Relaxed structures from a DFT study of a free-standing (110) film of 6 cation layers cut from rutile (P42/mnm) SnO2; 2×1 cell, bare, doped with 2 In for Sn and 1 O vacancy per 43 Å² cell

They can include metastable forms, forms that only their symmetry keeps from distorting, and reference structures, such as a clean host or a free molecule. Many lattices were held, and may come from another functional. Learned potentials proposed many of the starting structures, and made any amorphous part.

A film (2 In, 47 O and 22 Sn atoms), relaxed in r2SCAN+rVV10:
71
Lattice="6.4011 0 0 0 6.7145 0 0 0 33.5" pbc="T T F"
O 3.187 3.322 6.986
O 6.388 3.322 6.986
O 1.587 1.216 8.222
O 4.788 1.216 8.222
Sn 1.587 3.327 8.153
Sn 4.787 3.327 8.153
O 1.587 5.438 8.219
O 4.788 5.438 8.219
Sn 3.187 6.684 8.486
Sn 6.388 6.684 8.485
O 3.188 3.33 9.606
O 6.388 3.33 9.607
O 3.189 6.689 10.472
O 6.389 6.689 10.472
Sn 3.189 3.333 11.637
Sn 6.389 3.333 11.638
O 1.588 2.016 11.713
O 4.789 2.016 11.713
O 1.588 4.651 11.711
O 4.789 4.651 11.711
Sn 1.588 6.691 11.803
Sn 4.79 6.691 11.803
O 3.189 6.69 13.07
O 6.39 6.69 13.072
O 3.189 3.336 13.726
O 6.39 3.336 13.726
Sn 1.591 3.336 15.032
Sn 4.789 3.336 15.032
O 1.59 1.281 15.087
O 4.79 1.281 15.086
O 1.59 5.391 15.091
O 4.79 5.391 15.09
Sn 3.19 6.693 15.12
Sn 6.39 6.693 15.126
O 6.39 3.335 16.348
O 3.19 3.335 16.354
O 3.192 6.699 17.158
O 6.39 6.699 17.165
O 1.59 2.037 18.43
O 4.791 2.037 18.43
Sn 3.191 3.342 18.413
Sn 6.391 3.342 18.399
O 1.59 4.646 18.424
O 4.791 4.646 18.425
Sn 1.599 6.699 18.463
Sn 4.783 6.699 18.467
O 3.189 6.698 19.776
O 6.394 6.698 19.753
O 3.189 3.349 20.474
O 6.392 3.348 20.457
O 1.606 1.295 21.812
O 4.779 1.299 21.791
Sn 1.578 3.348 21.766
Sn 4.802 3.348 21.769
O 1.606 5.402 21.819
O 4.779 5.398 21.798
Sn 6.393 6.706 21.782
Sn 3.194 6.706 21.864
O 3.184 3.349 23.076
O 6.393 3.347 23.086
O 6.368 6.712 23.771
O 3.232 6.713 23.984
Sn 3.173 3.356 25.081
Sn 4.896 6.714 25.121
In 1.492 -0.001 25.236
In 6.399 3.356 25.211
O 4.686 2.051 25.408
O 4.686 4.661 25.407
O 1.688 2.069 25.504
O 1.688 4.644 25.499
O 6.255 0 26.514

A film (2 In, 47 O and 22 Sn atoms), relaxed in r2SCAN+rVV10:
71
Lattice="6.4011 0 0 0 6.7145 0 0 0 33.5" pbc="T T F"
O 0.021 3.333 6.983
O 3.222 3.333 6.983
O 1.621 1.227 8.217
O 4.822 1.227 8.217
Sn 1.621 3.337 8.15
Sn 4.822 3.337 8.15
O 1.621 5.448 8.214
O 4.822 5.448 8.214
Sn 0.021 6.695 8.48
Sn 3.221 6.695 8.48
O 0.021 3.341 9.605
O 3.222 3.341 9.604
O 0.021 6.701 10.466
O 3.221 6.701 10.467
Sn 0.021 3.346 11.636
Sn 3.221 3.346 11.636
O 1.621 2.028 11.71
O 4.822 2.028 11.71
O 1.621 4.663 11.708
O 4.822 4.663 11.708
Sn 1.621 6.703 11.797
Sn 4.822 6.703 11.797
O 0.021 6.703 13.066
O 3.221 6.703 13.063
O 0.021 3.348 13.724
O 3.221 3.348 13.724
Sn 1.622 3.349 15.03
Sn 4.822 3.349 15.03
O 1.622 1.294 15.082
O 4.822 1.294 15.082
O 1.622 5.404 15.084
O 4.822 5.404 15.084
Sn 0.021 6.706 15.118
Sn 3.222 6.706 15.112
O 0.021 3.349 16.348
O 3.222 3.349 16.351
O 0.022 6.711 17.157
O 3.222 6.711 17.152
O 1.62 2.048 18.423
O 4.824 2.048 18.423
Sn 0.022 3.354 18.403
Sn 3.222 3.354 18.408
O 1.62 4.661 18.419
O 4.824 4.661 18.419
Sn 1.629 6.712 18.456
Sn 4.816 6.712 18.456
O 0.022 6.712 19.748
O 3.222 6.712 19.772
O 0.023 3.359 20.464
O 3.223 3.36 20.454
Sn 0.022 0.003 21.775
O 1.633 1.298 21.825
O 4.812 1.298 21.825
Sn 1.621 3.36 21.779
Sn 4.825 3.36 21.778
O 1.633 5.422 21.829
O 4.812 5.422 21.828
Sn 3.223 0.002 21.853
O 3.223 3.36 23.034
O 0.022 3.36 23.082
O 0.022 0.007 23.8
O 3.223 0.006 24.047
In 3.223 3.365 25.112
Sn 1.502 0.008 25.191
Sn 4.944 0.008 25.192
In 0.022 3.364 25.207
O 1.665 2.007 25.461
O 4.78 2.007 25.462
O 1.664 4.723 25.46
O 4.782 4.723 25.463
O 0.023 0.01 26.517

A film (2 In, 47 O and 22 Sn atoms), relaxed in r2SCAN+rVV10:
71
Lattice="6.4011 0 0 0 6.7145 0 0 0 33.6" pbc="T T F"
O 3.197 3.326 6.993
O 6.398 3.327 6.993
O 1.596 1.215 8.235
O 4.797 1.215 8.236
Sn 1.597 3.326 8.159
Sn 4.797 3.326 8.159
O 1.596 5.436 8.246
O 4.797 5.436 8.247
Sn 3.197 6.685 8.511
Sn 6.397 6.685 8.512
O 3.197 3.323 9.613
O 6.398 3.323 9.613
O 3.196 6.695 10.498
O 6.398 6.695 10.499
Sn 3.197 3.335 11.641
Sn 6.397 3.335 11.641
O 1.596 2.017 11.732
O 4.797 2.017 11.732
O 1.596 4.652 11.716
O 4.797 4.652 11.716
Sn 1.597 6.692 11.833
Sn 4.796 6.692 11.831
O 3.197 6.684 13.102
O 6.396 6.683 13.1
O 3.197 3.35 13.729
O 6.397 3.35 13.73
Sn 1.596 3.341 15.03
Sn 4.797 3.341 15.029
O 1.597 1.287 15.092
O 4.795 1.286 15.1
O 1.598 5.396 15.126
O 4.794 5.397 15.131
Sn 3.195 6.702 15.165
Sn 6.398 6.701 15.157
O 3.197 3.32 16.345
O 6.397 3.324 16.347
O 3.189 0.03 17.217
O 6.4 0.028 17.193
Sn 3.196 3.363 18.386
Sn 6.4 3.37 18.39
O 1.602 4.669 18.373
O 4.793 4.669 18.389
Sn 4.799 0.007 18.505
O 1.596 2.049 18.474
O 4.8 2.063 18.492
Sn 1.585 6.708 18.534
O 6.367 6.667 19.815
O 3.215 6.69 19.861
O 0.033 3.475 20.43
O 3.184 3.453 20.424
In 4.81 3.184 21.677
Sn 1.614 3.494 21.712
O 1.651 5.484 21.761
Sn 3.052 0.159 21.94
O 4.736 1.139 21.882
O 1.588 1.49 21.919
In 0.044 0.057 21.952
O 3.226 3.584 23.038
O 6.39 3.615 23.026
O 3.211 6.578 23.93
O 6.369 6.536 24.012
Sn 3.198 3.398 25.012
Sn 6.394 3.423 25.003
O 1.587 2.123 25.099
O 4.804 2.124 25.101
Sn 1.572 0.021 25.419
Sn 4.807 0.028 25.422
O 1.603 4.61 25.477
O 4.787 4.609 25.494
O 3.188 0.173 26.546
O 6.394 0.171 26.607

A film (2 In, 47 O and 22 Sn atoms), relaxed in r2SCAN+rVV10:
71
Lattice="6.4011 0 0 0 6.7145 0 0 0 34.1" pbc="T T F"
O 3.194 3.31 7.02
O 6.394 3.31 7.02
Sn 1.593 3.314 8.187
Sn 4.794 3.314 8.187
O 1.593 5.424 8.248
O 4.794 5.424 8.25
O 1.593 1.203 8.253
O 4.794 1.203 8.255
Sn 3.193 6.671 8.514
Sn 6.394 6.671 8.516
O 3.193 3.315 9.642
O 6.394 3.315 9.641
O 3.192 6.67 10.5
O 6.394 6.67 10.501
O 1.592 1.997 11.747
O 4.793 1.996 11.743
Sn 3.193 3.314 11.675
Sn 6.393 3.314 11.674
O 1.593 4.631 11.746
O 4.793 4.632 11.742
Sn 1.595 6.671 11.83
Sn 4.791 6.671 11.828
O 3.194 6.672 13.099
O 6.392 6.672 13.091
O 3.195 3.319 13.763
O 6.39 3.319 13.763
O 1.592 1.265 15.108
O 4.793 1.264 15.115
Sn 1.591 3.32 15.066
Sn 4.794 3.32 15.076
O 1.592 5.375 15.112
O 4.793 5.375 15.118
Sn 6.393 6.677 15.131
Sn 3.192 6.677 15.151
O 3.186 3.319 16.387
O 6.399 3.319 16.395
O 3.187 6.682 17.19
O 6.4 6.682 17.162
O 4.792 2.013 18.434
Sn 3.197 3.324 18.442
O 4.792 4.635 18.429
O 1.591 2.023 18.494
Sn 6.386 3.324 18.463
O 1.591 4.625 18.489
Sn 1.568 6.681 18.477
Sn 4.819 6.681 18.47
O 3.195 6.679 19.75
O 6.394 6.68 19.801
O 3.252 3.329 20.491
O 6.319 3.329 20.522
Sn 3.189 6.685 21.727
In 1.601 3.329 21.79
Sn 4.766 3.329 21.815
In 0.013 6.686 21.98
O 4.711 1.279 22.07
O 4.711 5.379 22.075
O 1.701 1.258 22.154
O 1.701 5.399 22.16
O 6.32 3.329 23.2
O 3.262 3.327 23.267
O 6.345 6.694 24.322
Sn 6.369 3.336 25.116
Sn 3.187 3.336 25.178
O 1.574 2.075 25.532
O 1.574 4.598 25.529
O 4.784 2.073 25.603
O 4.784 4.601 25.599
Sn 1.413 6.694 25.711
Sn 4.938 6.694 25.78
O 3.162 6.693 26.504
O 0.003 6.694 27.08

A film (2 In, 47 O and 22 Sn atoms), relaxed in r2SCAN+rVV10:
71
Lattice="6.4011 0 0 0 6.7145 0 0 0 34" pbc="T T F"
O 3.198 3.333 7.004
O 6.399 3.333 7.004
O 1.598 1.227 8.242
O 4.798 1.227 8.241
Sn 1.598 3.337 8.172
Sn 4.798 3.337 8.171
O 1.598 5.448 8.238
O 4.798 5.448 8.236
Sn 3.198 6.695 8.504
Sn 6.399 6.695 8.504
O 3.199 3.342 9.625
O 6.398 3.342 9.625
O 3.199 6.701 10.49
O 6.399 6.701 10.489
O 1.599 2.028 11.73
O 4.799 2.029 11.733
Sn 3.198 3.346 11.658
Sn 6.4 3.346 11.658
O 1.599 4.664 11.727
O 4.799 4.663 11.73
Sn 1.599 6.703 11.818
Sn 4.799 6.703 11.82
O -0.001 6.703 13.085
O 3.198 6.703 13.086
O 3.197 3.35 13.748
O 0.001 3.35 13.746
Sn 4.8 3.35 15.049
O 1.596 1.295 15.105
O 4.803 1.295 15.098
Sn 1.598 3.35 15.059
O 1.596 5.405 15.108
O 4.803 5.405 15.103
Sn 3.2 6.708 15.134
Sn 6.4 6.708 15.134
O 3.206 3.35 16.375
O 6.394 3.35 16.375
O 6.394 0 17.182
O 3.207 6.714 17.158
O 1.598 2.046 18.422
Sn 0.006 3.356 18.433
Sn 3.195 3.357 18.435
O 1.598 4.667 18.415
O 4.802 2.055 18.482
O 4.803 4.658 18.477
Sn 1.594 6.714 18.467
Sn 4.806 6.714 18.473
O 3.199 6.712 19.713
O 0 0 19.836
O 0.07 3.363 20.479
O 3.135 3.364 20.493
In 3.221 0.005 21.753
Sn 1.596 3.364 21.789
In 4.81 3.364 21.76
Sn 6.397 0.007 21.929
O 1.573 1.316 22.062
O 4.841 1.296 22.147
O 1.572 5.41 22.067
O 4.842 5.431 22.153
O 0.074 3.362 23.195
O 3.136 3.363 23.21
O 0.063 0.017 24.24
Sn 0.031 3.376 25.097
Sn 3.215 3.375 25.126
O 4.824 2.114 25.496
O 4.823 4.638 25.49
Sn 4.988 0.019 25.631
O 1.622 2.112 25.564
O 1.623 4.641 25.557
Sn 1.47 0.019 25.706
O 3.243 0.019 26.432
O 6.399 0.02 26.996

A film (2 In, 47 O and 22 Sn atoms), relaxed in r2SCAN+rVV10:
71
Lattice="6.4011 0 0 0 6.7145 0 0 0 33.6" pbc="T T F"
O 3.2 3.346 7.021
O 6.4 3.346 7.019
O 1.6 1.213 8.247
O 4.8 1.213 8.248
Sn 1.599 3.326 8.186
Sn 4.801 3.326 8.186
O 1.6 5.435 8.309
O 4.8 5.435 8.31
Sn -0.001 6.688 8.554
Sn 3.2 6.688 8.554
O 0 3.301 9.639
O 3.2 3.3 9.638
O 0 0.009 10.54
O 3.2 0.009 10.541
Sn 3.201 3.343 11.661
Sn 6.4 3.345 11.666
O 1.598 4.661 11.722
O 4.802 4.662 11.717
O 1.597 2.028 11.789
O 4.803 2.027 11.785
Sn 1.6 6.701 11.876
Sn 4.801 6.7 11.875
O -0.001 6.661 13.144
O 3.201 6.669 13.146
O 3.203 3.401 13.734
O 6.396 3.405 13.761
Sn 1.604 3.371 15.032
Sn 4.791 3.359 15.046
O 1.594 1.316 15.077
O 4.81 1.31 15.079
Sn 0.003 0.013 15.208
Sn 3.201 0.026 15.213
O 1.606 5.421 15.21
O 4.799 5.414 15.215
O 3.181 3.289 16.331
O 0.011 3.313 16.392
O 0.019 0.116 17.238
O 3.208 0.178 17.247
In 3.256 3.394 18.398
Sn 6.254 3.529 18.406
O 4.877 2.118 18.454
O 1.548 4.461 18.468
O 4.78 4.819 18.474
Sn 4.821 0.119 18.559
In 1.618 6.538 18.594
O 3.239 0.148 19.873
O 6.392 0.109 19.879
O 0.016 3.269 20.447
O 3.177 3.238 20.492
Sn 4.792 3.325 21.742
Sn 1.604 3.337 21.765
O 1.607 5.381 21.757
O 4.801 5.367 21.78
Sn 0.002 6.689 21.939
Sn 3.206 6.701 21.936
O 1.596 1.301 21.951
O 4.811 1.301 21.964
O 3.203 3.397 23.094
O 6.397 3.4 23.071
O 0.003 6.58 23.965
O 3.202 6.591 23.963
Sn 0 3.313 25.061
Sn 3.202 3.308 25.076
O 4.805 2.05 25.259
O 1.598 2.051 25.256
O 1.601 4.541 25.414
O 4.803 4.541 25.421
Sn 1.601 6.659 25.415
Sn 4.803 6.658 25.414
O 0.002 0.002 26.581
O 3.202 0.005 26.579

A film (2 In, 47 O and 22 Sn atoms), relaxed in r2SCAN+rVV10:
71
Lattice="6.4011 0 0 0 6.7145 0 0 0 33.6" pbc="T T F"
O 3.201 3.356 6.993
O 6.399 3.356 6.993
O 1.6 1.219 8.212
O 4.8 1.219 8.218
Sn 1.6 3.333 8.158
Sn 4.8 3.333 8.161
O 1.6 5.441 8.282
O 4.8 5.441 8.288
Sn 0 6.694 8.525
Sn 3.199 6.694 8.525
O 0.002 3.303 9.612
O 3.197 3.303 9.612
O 0.005 0.018 10.512
O 3.194 0.018 10.512
Sn 3.202 3.349 11.638
Sn 6.399 3.349 11.638
O 1.6 4.668 11.698
O 4.8 4.67 11.676
O 1.6 2.033 11.77
O 4.8 2.03 11.755
Sn 4.8 6.704 11.837
Sn 1.6 6.706 11.855
O 3.209 6.669 13.121
O 6.391 6.669 13.121
O 3.215 3.415 13.717
O 6.385 3.415 13.717
O 1.6 1.318 15.031
Sn 1.6 3.378 15.003
Sn 4.8 3.372 15.046
O 4.8 1.309 15.113
Sn 0.006 0.03 15.184
Sn 3.193 0.03 15.183
O 1.6 5.436 15.188
O 4.8 5.44 15.246
O 0.026 3.308 16.316
O 3.174 3.308 16.316
O 0.085 0.174 17.257
O 3.115 0.174 17.257
In 3.3 3.475 18.393
In 6.301 3.475 18.393
O 4.801 2.086 18.472
O 1.6 4.564 18.478
O 4.801 4.885 18.477
Sn 4.801 0.134 18.564
Sn 1.6 6.514 18.574
O 0.063 0.142 19.852
O 3.137 0.142 19.852
O 0.034 3.261 20.501
O 3.168 3.261 20.501
Sn 4.801 3.337 21.723
O 4.801 5.397 21.743
Sn 1.601 3.343 21.784
O 1.601 5.394 21.791
O 4.801 1.293 21.911
O 1.601 1.304 21.994
Sn 0.005 6.703 21.965
Sn 3.196 6.703 21.965
O 3.22 3.408 23.099
O 6.382 3.408 23.099
O 3.21 6.594 23.988
O 6.393 6.594 23.988
Sn 3.204 3.319 25.082
Sn 6.399 3.319 25.082
O 1.601 2.058 25.27
O 4.802 2.055 25.282
O 1.601 4.55 25.424
Sn 1.601 6.667 25.438
Sn 4.802 6.665 25.448
O 4.802 4.548 25.451
O 0.004 0.012 26.607
O 3.198 0.012 26.607

A film (2 In, 47 O and 22 Sn atoms), relaxed in r2SCAN+rVV10:
71
Lattice="6.4011 0 0 0 6.7145 0 0 0 33.7" pbc="T T F"
O 3.158 3.324 7.012
O 6.355 3.324 7.005
Sn 1.551 3.327 8.171
Sn 4.761 3.327 8.176
O 1.557 1.217 8.298
O 4.756 1.217 8.305
O 1.557 5.437 8.298
O 4.756 5.437 8.305
Sn 3.156 6.685 8.588
Sn 6.358 6.685 8.59
O 3.152 3.329 9.616
O 6.361 3.329 9.636
O 3.153 6.692 10.579
O 6.367 6.692 10.571
Sn 3.156 3.335 11.616
O 4.767 2.016 11.74
Sn 6.354 3.335 11.673
O 4.767 4.655 11.733
O 1.545 2.022 11.774
O 1.545 4.649 11.768
Sn 1.56 6.692 11.925
Sn 4.765 6.692 11.91
O 3.171 6.692 13.2
O 6.359 6.692 13.18
O 3.18 3.343 13.635
O 6.303 3.344 13.834
Sn 4.65 3.344 14.931
In 1.627 3.344 15.004
O 1.554 1.283 15.218
O 4.8 1.309 15.19
O 1.553 5.404 15.227
O 4.801 5.378 15.198
Sn 3.164 6.701 15.291
Sn 6.385 6.702 15.264
O 3.266 3.344 16.375
O 3.221 6.711 17.288
O 6.396 6.711 17.291
O 1.65 2.038 18.427
O 1.651 4.669 18.424
O 4.799 2.035 18.464
Sn 3.23 3.354 18.466
O 4.799 4.673 18.46
Sn 1.617 6.711 18.611
Sn 4.811 6.711 18.634
In 0.026 3.354 18.678
O 0.025 6.712 19.928
O 3.209 6.712 19.93
O 3.218 3.361 20.578
O 0.025 3.364 20.707
Sn 1.634 3.362 21.904
Sn 4.811 3.362 21.896
Sn 0.022 0.004 22.037
Sn 3.22 0.005 22.035
O 1.625 1.319 21.961
O 4.818 1.318 21.952
O 1.625 5.405 21.968
O 4.818 5.406 21.958
O 0.019 3.362 23.244
O 3.225 3.362 23.226
O 0.02 0.012 24.07
O 3.224 0.013 24.071
Sn 0.022 3.371 25.219
Sn 3.223 3.371 25.22
Sn 1.624 0.015 25.527
Sn 4.822 0.015 25.528
O 1.625 2.125 25.479
O 4.821 2.125 25.483
O 1.625 4.618 25.477
O 4.821 4.618 25.48
O 0.023 0.017 26.692
O 3.222 0.017 26.695
